According to r²SCAN, a Cu₁₆Al₁₆TeSe₁₆S₁₅(211̄) slab [C2] has a surface formation energy of 0.6 J m-2.
According to r²SCAN, a B2 LaMg(110) slab has a surface formation energy of 0.8 J m-2.
At the r²SCAN level, a FeCo₂B(111) slab [Pnma] shows a surface formation energy of 2.7 J m-2.
At the r²SCAN level, a Sc₃MgAg₄(110) slab [P4/mmm] shows a surface formation energy of 1.1 J m-2.
At the r²SCAN level, a CuPdS₂(111) slab [Pmna] shows a surface formation energy of 0.7 J m-2.
At the r²SCAN level, a Hf₃Al₃N(110) slab [Fd3̄m] shows a surface formation energy of 1.9 J m-2.
At the r²SCAN+rVV10 level, a 1T-silicon ditelluride(101̄1) slab shows a surface formation energy of 0.2 J m-2.
At the r²SCAN level, the (001) surface of ThSiS [I4/mmm] shows a surface formation energy of 0.5 J m-2.
At the r²SCAN level, a Gd₈Al₇SbO₂₄(101) slab [P1̄] (remark: may be polar) shows a surface formation energy of 1.2 J m-2.
According to r²SCAN+rVV10, an As₂Te₂S(401) slab [C2/m] has a surface formation energy of 0.2 J m-2.
According to r²SCAN, the (100) surface of CaMg(AsO4)F [C2/c] has a surface formation energy of 0.6 J m-2.
According to r²SCAN+rVV10, the (001) surface of Lu3GeSe2 [Immm] has a surface formation energy of 1.1 J m-2.
According to r²SCAN, the (11-1) surface of Ra8In8O19 [Cm] has a surface formation energy of 0.9 J m-2.
According to r²SCAN, a LaAgAl₂(111) slab [Cmcm] has a surface formation energy of 1.1 J m-2.
According to r²SCAN, the (110) surface of W15InB16 [C2] has a surface formation energy of 2.2 J m-2.
At the r²SCAN+rVV10 level, a LaAsP₄(101̄) slab [P2₁/m] shows a surface formation energy of 0.9 J m-2.